First-principles data

BaCaBi3 [Pnna]; r2SCAN+rVV10; electrons per atom (filled shells, Ba 5p) 6.0; band centre from the Fermi level (filled shells, Ba 5p) -13.92 eV; electrons per atom (filled shells, Bi 6s) 1.9; band centre from the Fermi level (filled shells, Bi 6s) -10.61 eV; electrons per atom (filled shells, Bi 6p) 3.9; band centre from the Fermi level (filled shells, Bi 6p) -2.16 eV
Zr₅InS₈ [No. 12]; DFT-r2SCAN; mean interband ε2 from 800 to 2500 nm 20
Zn₂CdMgO₄ [No. 121]; r2SCAN+SOC; valence spin splitting 0.00 meV; valence spin splitting coefficient α 0.05 eV Å; conduction spin splitting 0.00 meV
ferroelectric perovskite cadmium titanate [No. 33]; DFT-r2SCAN; distance to the next valence band 0.03 eV
RuNiCoW [No. 47]; DFT-r2SCAN; net magnetic moment 0.0 μB/atom
Pt₄Mn [No. 12]; DFT-r2SCAN; computed band gap with spin-orbit coupling 0.00 eV
NbTa₂ [No. 164]; DFT-r2SCAN; resistivity times mean free path along worst axis 5.96 ×10⁻¹⁶ Ω m²
InMnLiCl₆ [No. 102]; r2SCAN+U; Curie Weiss temperature -8.5 K
AuCu₆Rh [No. 123]; DFT-r2SCAN; electrons per atom (filled shells, Rh 4d) 8.6; band centre from the Fermi level (filled shells, Rh 4d) -2.09 eV; electrons per atom (filled shells, Cu 3d) 9.8; band centre from the Fermi level (filled shells, Cu 3d) -2.56 eV; electrons per atom (filled shells, Au 5d) 9.7; band centre from the Fermi level (filled shells, Au 5d) -5.11 eV
Hf₄S [No. 13]; DFT-r2SCAN; mean Bader charge (Hf) 0.43 e; mean Bader charge (S) -1.72 e
CaPdTe [P63mc]; DFT-r2SCAN; bulk modulus 58 GPa
ZnBa₅ [No. 123]; DFT-r2SCAN; nearest neighbours (Ba–Zn) 3.55 Å; nearest neighbours (Ba–Ba) 3.79 Å
TcRb₅O₄F₂ [No. 38]; DFT-r2SCAN; electron density of states mass 0.71 m_e; effective density of conduction states at 300 K 1.5e+19 per cm³; distance to the next conduction band of its spin 0.45 eV; hole mass 29 m_e; hole density of states mass 12 m_e; effective density of valence states at 300 K 1e+21 per cm³
Cu₃MnSe₄O₁₂ [No. 2]; r2SCAN+U; hole mass (at 19° from c) 2.1 m_e; hole mass (at 23° from the normal to the bc plane) 7.1 m_e; hole mass (at 13° from b) 16 m_e
AuAg₅Mg₄ [No. 12]; DFT-r2SCAN; elastic constant (C44) 14.1 GPa; elastic constant (C55) 41.9 GPa; elastic constant (C66) 51.5 GPa; elastic constant (C15) 24.8 GPa; elastic constant (C25) -15.3 GPa; elastic constant (C35) -9.5 GPa
Sn₄InV [No. 124]; DFT-r2SCAN; plasma frequency 2.96 eV; rms Fermi velocity 4.40 ×10⁵ m/s; resistivity times mean free path 27.4 ×10⁻¹⁶ Ω m²; lowest plasma frequency 2.82 eV; highest plasma frequency 3.22 eV; resistivity times mean free path along best axis 23.1 ×10⁻¹⁶ Ω m²